Task: estimate the B2GP-PLYP-D3(BJ)//ωB97X-D3(BJ) result for gaseous AlClBr (name: bromochloroaluminium) (remark: not checked against measurements).
Answer: vertical ionization energy 8.63 eV, EA_v 1.80 eV, electron affinity E(optimized neutral) − E(optimized anion) 2.33 eV and anion VDE 2.84 eV

Task: estimate the DFT-r2SCAN result for an O atom (neighbours Zn at 1.88 Å (which has 4 O), Zn at 1.93 Å (4 O), In at 2.01 Å (5 O); 2.99 Å from the defect) at an O vacancy holding one H (charge +1; as H on metal; the missing O was bonded to 2 In and 2 Zn; nearest metals In at 2.2 Å, Zn at 2.3 Å, Zn at 3.2 Å, In at 3.3 Å and Ga at 3.5 Å) in amorphous InGaZnO4 of low density (5.24 g/cm³) (remark: such values missed their lab check; a learned potential made the glass; includes a lasting rearrangement of the glass).
Answer: ¹⁷O quadrupolar coupling constant C_Q 5.55 MHz and electric-field-gradient (EFG) asymmetry η 0.40

Task: estimate the detailed balance with unit sticking on r2SCAN+rVV10//rev-vdW-DF2 result for a CH₃CCH adsorbate on γ-phase TiAl(110) with Al termination (remark: the same calculation in rev-vdW-DF2 missed its lab check on binding energies; the slab's lower magnetic state isn't used).
Answer: log10 of the desorption rate constant in s⁻¹ at 200 °C -10.1, log10 of the desorption rate constant in s⁻¹ at 300 °C -5.3 and log10 of the desorption rate constant in s⁻¹ at 400 °C -2.0

Task: estimate the ωB97M-V//r2SCAN+rVV10 result for bis(acetylacetonato)dicarbonylruthenium adsorbed on a full inhibitor layer of (dimethylamino)trimethylsilane (bound by SiMe3(NMe2) + H* → SiC3H9* + C2H7N; 2.8 per nm²) on amorphous SiO2 with 4.1 OH per nm² (1.45 nm² cell) (remark: not checked against measurements; one patch of a glass that a learned potential made; the slab has a lower form).
Answer: ΔE_ads for the molecularly adsorbed state (negative = stable) -0.94 eV

Q: What does DFT-PBEsol give for a random distribution of interstitial oxygen in Mo (Im3̄m, No. 229) (12.0 per 100 lattice sites)?
A: The ρ_calc is 10.0 g/cm3 and the ΔV/V_0 vs. the defect-free crystal with equal site count (uncertainty ≥ 0.5 percentage points) is 6.4 %.

Q: What does PBEsol on r2SCAN+rVV10 geometries give for a short-circuited Ru(0001)/Hf₀.₅Zr₀.₅O₂(111)/Ru(0001) capacitor with a polar Pca2_1 film (6 cation planes thick, ordered alloy, hcp Ru strained to fit the film, abrupt single-domain model, polarization counted from cubic fluorite, with 1/2 H added for each outermost cation at its top interface, polarized toward the top interface) (remark: not checked against measurements; includes any change in the interface's reconstruction)?
A: The energy change from the stoichiometric interface (relative to H2 at 0 K, uncorrected) is -0.61 eV per H added.

Task: estimate the PBEsol on HSE06 geometries result for an oxygen vacancy paired with a hydrogen interstitial defect in α-Al₂O₃ (charge 0, spin 1/2, about C1 symmetry, nucleus: Al with 1 H at 1.81 Å and 5 O at 1.85 to 2.04 Å, 3.6 Å from the atom with the most spin) (remark: this charge is never the stable one).
Answer: quadrupole coupling constant C_Q(²⁷Al) 4.11 MHz and Voronoi spin population of the atom 0.014 electrons

Q: What does ωB97M-V/SMD//B3LYP-D4 with no outer waters give for [La(SO₄)(H₂O)₇]⁺ in aqueous solution (capped square antiprismatic, singlet, ligand bound by 2 sulfuryl O; ligand, in any protonation state: sulfate)?
A: The lowest Wiberg bond order from La to the ligand's sulfuryl O is 0.29, the highest Wiberg bond order from La to the ligand's sulfuryl O is 0.31, the WBI_min(La–OH2) is 0.24 and the largest La–O(water) Wiberg bond index is 0.25.

Task: estimate the DFT-HSE06 result for an O vacancy near the interface of orthorhombic Hf0.5Zr0.5O2(100) on amorphous SiO2 (4.5 Å into the orthorhombic Hf0.5Zr0.5O2 from interface 2, at a site bonded to 1 Hf + 2 Zr) (remark: one site in one model; this method missed its lab check).
Answer: isotropic Zr-91 hyperfine coupling constant of the atom with the largest spin density, charge state -1 36.2 MHz

Task: estimate the CCSD(T)//ωB97X-D3(BJ) result for the gas-phase protolysis TaBr5 + HCl → TaBr4Cl + HBr (remark: the same calculation in ωB97M-V missed its lab check on activation energies; its basis overbinds saddles with such heavy atoms, so the barrier is probably too low).
Answer: activation enthalpy at 298 K relative to the separated reactants on the singlet surface 13.8 kJ/mol

Task: estimate the PBEsol ΔSCF on r2SCAN+rVV10 geometries result for a surface Ti atom (bonded to 5 N, and to O of the adsorbate; 0.1 Å below the adsorbate-free surface's top heavy atom) beside intact adsorbed acetic acid on bare TiN (100) substrate (coverage 0.86 per nm²) (remark: its lab check passed, but had no case like this).
Answer: Ti 2p3/2 CLS relative to the substrate component 0.16 eV

Task: estimate the r2SCAN+rVV10 result for a short-circuited Rh(110)/Hf₀.₅Zr₀.₅O₂(001)/Rh(110) capacitor with a polar Pca2_1 film (8 cation planes thick, ordered alloy, fcc Rh strained to fit the film, abrupt single-domain model, polarization counted from cubic fluorite) (remark: not checked against measurements).
Answer: out-of-plane zero-field polarization of the structure at the film center, relative to cubic fluorite 58.5 μC/cm2, mid-film electric displacement 58.7 μC/cm2, out-of-plane strain ε_zz in the middle of the film (vs. bulk at the same in-plane lattice constants) -0.3 % and mean bulk cation–anion polar displacement along the out-of-plane direction 0.29 Å